V5O12 in C2 / r2SCAN+U and HSE06 / 11 component of the elastic stiffness tensor in Voigt notation 94.7 GPa / 12 component of the elastic stiffness tensor in Voigt notation 43.6 GPa / 13 component of the elastic stiffness tensor in Voigt notation 29.2 GPa / 22 component of the elastic stiffness tensor in Voigt notation 58.4 GPa / 23 component of the elastic stiffness tensor in Voigt notation 26.3 GPa / 33 component of the elastic stiffness tensor in Voigt notation 96.2 GPa
wurtzite BeS / r2SCAN meta-GGA / 11 component of the elastic stiffness tensor in Voigt notation 197 GPa / 12 component of the elastic stiffness tensor in Voigt notation 55.7 GPa / 13 component of the elastic stiffness tensor in Voigt notation 36.4 GPa / 33 component of the elastic stiffness tensor in Voigt notation 226 GPa / 44 component of the elastic stiffness tensor in Voigt notation 58.1 GPa
Li10B14O25Cl2 in F23 / r2SCAN meta-GGA / 11 component of the elastic stiffness tensor in Voigt notation 200 GPa / 12 component of the elastic stiffness tensor in Voigt notation 60.4 GPa / 44 component of the elastic stiffness tensor in Voigt notation 89.4 GPa
MgGaAlO4 in P4122 / r2SCAN meta-GGA / 11 component of the elastic stiffness tensor in Voigt notation 349 GPa / 12 component of the elastic stiffness tensor in Voigt notation 75.5 GPa / 13 component of the elastic stiffness tensor in Voigt notation 156 GPa / 33 component of the elastic stiffness tensor in Voigt notation 267 GPa / 44 component of the elastic stiffness tensor in Voigt notation 137 GPa / 66 component of the elastic stiffness tensor in Voigt notation 56.4 GPa
C2H8Cl2MnN4O2 in Iba2 / r2SCAN+rVV10 and HSE06 / 11 component of the elastic stiffness tensor in Voigt notation 36.0 GPa / 12 component of the elastic stiffness tensor in Voigt notation 27.4 GPa / 13 component of the elastic stiffness tensor in Voigt notation 8.8 GPa / 22 component of the elastic stiffness tensor in Voigt notation 49.9 GPa / 23 component of the elastic stiffness tensor in Voigt notation 8.2 GPa / 33 component of the elastic stiffness tensor in Voigt notation 31.9 GPa
wurtzite MgS in P63mc / r2SCAN meta-GGA / 11 component of the elastic stiffness tensor in Voigt notation 90.7 GPa / 12 component of the elastic stiffness tensor in Voigt notation 49.9 GPa / 13 component of the elastic stiffness tensor in Voigt notation 42.8 GPa / 33 component of the elastic stiffness tensor in Voigt notation 87.5 GPa / 44 component of the elastic stiffness tensor in Voigt notation 20.0 GPa
Ag3SiF7 in Cm / r2SCAN meta-GGA / 11 component of the elastic stiffness tensor in Voigt notation 43.5 GPa / 12 component of the elastic stiffness tensor in Voigt notation 30.5 GPa / 13 component of the elastic stiffness tensor in Voigt notation 47.8 GPa / 22 component of the elastic stiffness tensor in Voigt notation 64.2 GPa / 23 component of the elastic stiffness tensor in Voigt notation 51.1 GPa / 33 component of the elastic stiffness tensor in Voigt notation 77.8 GPa
Li2CoGeS4 in Pc / r2SCAN and HSE06 / 11 component of the elastic stiffness tensor in Voigt notation 84.1 GPa / 12 component of the elastic stiffness tensor in Voigt notation 25.9 GPa / 13 component of the elastic stiffness tensor in Voigt notation 28.3 GPa / 22 component of the elastic stiffness tensor in Voigt notation 78.8 GPa / 23 component of the elastic stiffness tensor in Voigt notation 37.4 GPa / 33 component of the elastic stiffness tensor in Voigt notation 64.9 GPa
SrCa2WO6 in R3 / r2SCAN meta-GGA / 15 component of the elastic stiffness tensor in Voigt notation 14.2 GPa
Ag2MgSiSe3S in Cm / r2SCAN meta-GGA / 44 component of the elastic stiffness tensor in Voigt notation 17.8 GPa / 55 component of the elastic stiffness tensor in Voigt notation 20.2 GPa / 66 component of the elastic stiffness tensor in Voigt notation 9.9 GPa / 15 component of the elastic stiffness tensor in Voigt notation -0.6 GPa / 25 component of the elastic stiffness tensor in Voigt notation -0.7 GPa / 35 component of the elastic stiffness tensor in Voigt notation -0.5 GPa
Na2MgGeO4 in Pc / r2SCAN meta-GGA / 11 component of the elastic stiffness tensor in Voigt notation 108 GPa / 12 component of the elastic stiffness tensor in Voigt notation 37.9 GPa / 13 component of the elastic stiffness tensor in Voigt notation 60.0 GPa / 22 component of the elastic stiffness tensor in Voigt notation 114 GPa / 23 component of the elastic stiffness tensor in Voigt notation 72.9 GPa / 33 component of the elastic stiffness tensor in Voigt notation 120 GPa
BeCN2 in I-4m2 / r2SCAN meta-GGA / 11 component of the elastic stiffness tensor in Voigt notation 219 GPa / 12 component of the elastic stiffness tensor in Voigt notation 8.2 GPa / 13 component of the elastic stiffness tensor in Voigt notation 83.5 GPa / 33 component of the elastic stiffness tensor in Voigt notation 475 GPa / 44 component of the elastic stiffness tensor in Voigt notation 10.4 GPa / 66 component of the elastic stiffness tensor in Voigt notation 25.3 GPa